{"compound": "NaGaO₂", "space_group": "No. 33", "method": "HSE06", "lattice thermal conductivity along a at 300 K by the Boltzmann equation in HSE06 [W/(m K)]": 8.76, "lattice thermal conductivity along b at 300 K by the Boltzmann equation in HSE06 [W/(m K)]": 10.79, "lattice thermal conductivity along c at 300 K by the Boltzmann equation in HSE06 [W/(m K)]": 10.29, "free path beyond which half of the heat is carried at 300 K by the Boltzmann equation in HSE06 [nm]": 55.5, "mean lattice thermal conductivity with one isotope of each element at 300 K by the Boltzmann equation in HSE06 [W/(m K)]": 10.00, "share of the heat-carrying phonons' scattering that is by four-phonon collisions at 300 K by the Boltzmann equation in HSE06 [%]": 6.8}
{"compound": "Zn2GaO2N", "space_group": "Cmc21", "method": "HSE06+D3", "volume [Å³ per atom]": 11.5}
{"compound": "K₂AsS₃", "space_group": "No. 14", "method": "r²SCAN", "formation energy [eV per atom]": -0.87}
{"compound": "Y₂NpS₃", "space_group": "No. 139", "method": "r²SCAN", "depth of absorption at 30.4 nm by TDDFT [nm]": 19.0, "depth of absorption at 58.4 nm by TDDFT [nm]": 15.4, "reflectance at 30.4 nm by TDDFT [%]": 1.57, "reflectance at 58.4 nm by TDDFT [%]": 6.1}
{"compound": "PbIn₂S₄", "space_group": "No. 62", "method": "r²SCAN+rVV10", "shear modulus [GPa]": 29, "Young's modulus [GPa]": 77}
{"compound": "Sr₂Ag₃Al", "space_group": "No. 8", "method": "r²SCAN", "net magnetic moment [μB per atom]": 0.00}
{"compound": "YTiO₃F (001)", "space_group": "No. 12", "method": "r²SCAN", "surface energy [J/m²]": 0.70}
{"compound": "rutile SnO₂", "method": "HSE06 with spin-orbit coupling, on the junction's k-mesh", "theoretical band gap of the junction's crystal, with spin-orbit coupling [eV]": 2.84}
{"compound": "CaBi₂O₄", "space_group": "No. 12", "method": "r²SCAN+rVV10", "formation energy [eV per atom]": -1.90}
{"compound": "K₂Hf₂S₅", "space_group": "No. 12", "method": "HSE06", "theoretical least direct gap [eV]": 2.03}
{"compound": "SrZn₂O₃", "space_group": "No. 71", "method": "MPB, on r²SCAN with the gap of HSE06", "shortest wavelength at which a waveguide's dispersion is anomalous [nm]": 677}
{"compound": "Ra₃Ru₂O₉", "space_group": "No. 167", "method": "r²SCAN", "volume [Å³ per atom]": 15.3}
{"compound": "HfMoZn₄ (111)", "space_group": "No. 216", "method": "r²SCAN", "surface energy [J/m²]": 1.89}
{"compound": "Ti2Cr2C3", "space_group": "R-3m", "method": "r²SCAN", "density [g/cm³]": 5.31, "energy above competing phases [meV/atom]": 10, "cohesive energy [eV/atom]": 6.15, "states at Fermi level [per eV per atom]": 0.38}
{"compound": "Mg3Pd4Bi", "space_group": "Im-3m", "method": "r²SCAN, from the optical spectrum", "plasma energy of the free electrons [eV]": 6.03}
{"compound": "Sc3Tc", "space_group": "P63/mmc", "method": "r²SCAN+rVV10", "net magnetic moment [μB per atom]": 0.00}
{"compound": "MgZr₂O₅", "space_group": "No. 63", "method": "r²SCAN", "lattice thermal conductivity in its best direction at 300 K by the Boltzmann equation in r2SCAN [W/(m K)]": 10.25}
{"compound": "NbNiSi2", "space_group": "P4/nmm", "method": "r²SCAN, harmonic", "top of the phonon spectrum by r2SCAN [cm⁻¹]": 426, "lowest phonon among the waves that double the cell (negative if imaginary) by r2SCAN [cm⁻¹]": 86, "ratio of the lowest phonon gap's upper edge to its lower (1 if there is no gap) by r2SCAN": 1, "harmonic heat capacity per volume at 298 K by r2SCAN [MJ/(m³·K)]": 2.599}
{"compound": "Cd₂ZrO₄", "space_group": "No. 95", "method": "HSE06", "theoretical band gap [eV]": 3.38}
{"compound": "YMoN₂ (011)", "space_group": "No. 2", "method": "r²SCAN", "ionization potential [eV]": 2.38}
{"compound": "Sc₂Ge₃ (010)", "space_group": "No. 71", "method": "r²SCAN", "work function [eV]": 4.47}
{"compound": "Th₂Tl (112)", "space_group": "No. 140", "method": "r²SCAN", "work function [eV]": 3.40}
{"compound": "RbCaIBr₂", "space_group": "No. 99", "method": "HSE06", "theoretical band gap [eV]": 5.09}
{"compound": "PbLa3O6", "space_group": "C2/c", "method": "HSE06", "volume [Å³ per atom]": 17.9}
{"compound": "CuInSeS", "space_group": "I212121", "method": "r²SCAN+rVV10", "bulk modulus [GPa]": 71}
{"compound": "Gd3GaO6", "space_group": "R-3", "system": "temperature: 300, mass of: Ga, mass: 114.8", "method": "Boltzmann equation in r²SCAN, with Ga's mass set to 114.8", "remark": "without scattering by spins", "mean lattice thermal conductivity at 300 K by the Boltzmann equation in r2SCAN, with one element's mass changed [W/(m K)]": 6.01, "lattice thermal conductivity in its best direction at 300 K by the Boltzmann equation in r2SCAN, with one element's mass changed [W/(m K)]": 6.32, "lattice thermal conductivity in its worst direction at 300 K by the Boltzmann equation in r2SCAN, with one element's mass changed [W/(m K)]": 5.40, "ratio of the best direction's lattice thermal conductivity to the worst's at 300 K by the Boltzmann equation in r2SCAN, with one element's mass changed": 1.17, "mean lattice thermal conductivity with one isotope of each element at 300 K by the Boltzmann equation in r2SCAN, with one element's mass changed [W/(m K)]": 6.04, "lattice thermal conductivity along a at 300 K by the Boltzmann equation in r2SCAN, with one element's mass changed [W/(m K)]": 6.32}
{"compound": "GaAl₃N₄", "space_group": "No. 6", "method": "r²SCAN", "lattice thermal conductivity in its best direction at 300 K by the Boltzmann equation in r2SCAN [W/(m K)]": 174.74}
{"compound": "BaSiN2", "space_group": "Cmce", "system": "temperature: 300, mass of: Ba, mass: 40.1", "method": "Boltzmann equation in r²SCAN, with Ba's mass set to 40.1", "mean lattice thermal conductivity at 300 K by the Boltzmann equation in r2SCAN, with one element's mass changed [W/(m K)]": 9.54, "lattice thermal conductivity in its best direction at 300 K by the Boltzmann equation in r2SCAN, with one element's mass changed [W/(m K)]": 12.10, "lattice thermal conductivity in its worst direction at 300 K by the Boltzmann equation in r2SCAN, with one element's mass changed [W/(m K)]": 5.59, "ratio of the best direction's lattice thermal conductivity to the worst's at 300 K by the Boltzmann equation in r2SCAN, with one element's mass changed": 2.17, "mean lattice thermal conductivity with one isotope of each element at 300 K by the Boltzmann equation in r2SCAN, with one element's mass changed [W/(m K)]": 9.59, "mean width of the phonons, as a share of their frequency, at 300 K by the Boltzmann equation in r2SCAN, with one element's mass changed [%]": 1.14}
{"compound": "V₂O₃(SeO₄)₂", "space_group": "No. 15", "method": "r²SCAN+rVV10", "bulk modulus [GPa]": 46}
{"compound": "zircon LuVO₄", "expt.": "band gap = 3.8 eV (single crystal), density = 6.23 g/cm³ (zircon type)", "method": "HSE06", "theoretical least direct gap [eV]": 4.59, "density [g/cm³]": 6.26, "energy above competing phases [meV/atom]": -195}
{"compound": "SrCa₂O₃", "space_group": "No. 164", "method": "a fit to the RPA's screening (on r²SCAN's bands)", "inverse range of the screening [Å⁻¹]": 1.42}
{"compound": "spinel MgCo₂O₄", "method": "HSE06", "theoretical least direct gap [eV]": 4.17}